Calculations on a vacuum-separated ZrO2 (001) slab containing 6 cation layers and constructed from the monoclinic structure (space group P21/c) ((2×1) slab cell, clean, 1 Sr-for-Zr substitution and 1 V_O per 54 Å² surface unit cell, dopants in the surface cation plane) with LDA on r2SCAN+rVV10 geometries (remark: the same calculation in r2SCAN+rVV10 missed its lab check; the doped film is only metastable with the dopants in the middle) yield a segregation energy from the film's middle (negative if favorable) of -2.107 eV per Sr.